Calculated properties

* V_O defect in the interface region of a-SiO2 on a-InGaZnO4, 6.3 Å into the amorphous InGaZnO4 from interface 2, total charge 0, reaction: the O vacancy + H2 → 2 H on its cations: RPBE (remark: one path at one site in one model; not checked against measurements) energy of the transition state relative to the neutral site alone and H2 in the gas 1.67 eV
* ordinary Hf–O bond in the vicinity of the interface of amorphous HfO2 on amorphous In3GaZn2O8, 1.7 Å into the amorphous HfO2 from interface 1, total charge 0, reaction: among the atoms of Hf-O + H2, a step that breaks Zn-O and H-H and forms In-H, Zn-O and O-H: r²SCAN (remark: one path at one site in one model; a more direct path may be much lower; not checked against measurements) energy of the transition state relative to the neutral site alone and H2 in the gas 0.59 eV
* a regular Hf-O bond near the interface of amorphous HfO2 on amorphous In2O3, 1.5 Å into the amorphous HfO2 from interface 2, total charge 0, reaction: among the atoms of Hf-O + H2, a step that breaks In-O, In-O, In-O, In-O, In-O, O-Hf and H-H and forms In-O, In-O, In-O, In-O, In-O, In-O, In-O, O-H and O-H: RPBE (remark: one path at one site in one model; a more direct path may be much lower; an end point may not be fully relaxed; may include a change elsewhere in the stack; more than one step, with one saddle converged; not checked against measurements) energy of the transition state relative to the neutral site alone and H2 in the gas 1.83 eV
* V_O defect in the interface region of a-Al2O3 on a-In3GaZn2O8, 2.6 Å into the amorphous In3GaZn2O8 from interface 1, total charge 0, reaction: the O vacancy + H2 → 2 H on its cations: HSE06 (remark: one path at one site in one model; not checked against measurements) energy of the transition state relative to the neutral site alone and H2 in the gas 1.46 eV, energy of the final state relative to the neutral site alone and H2 in the gas 0.47 eV
* ordinary Al–O bond in the vicinity of the interface of amorphous HfO2 on amorphous Al2O3, 0.3 Å into the amorphous Al2O3 from interface 2, total charge 0, reaction: among the atoms of Al-O + H2, a step that breaks H-H and forms Hf-H, Hf-H and O-H: RPBE (remark: one path at one site in one model; a more direct path may be much lower; not checked against measurements) energy of the transition state relative to the neutral site alone and H2 in the gas 2.57 eV
* a regular Zn-O bond near the interface of amorphous HfO2 on amorphous InGaZnO4, 0.4 Å into the amorphous HfO2 from interface 1, total charge 0, reaction: Zn-O + H2 → Zn-H + H-O: HSE06 (remark: one path at one site in one model; not checked against measurements) energy of the transition state relative to the neutral site alone and H2 in the gas 2.27 eV